r2SCAN+U run on W2CrAlO8 in P2/c, no. 13 finished: theoretical density = 7.74 g/cm³, decomposition energy ΔE_d (compound minus competing phases) = 48 meV per atom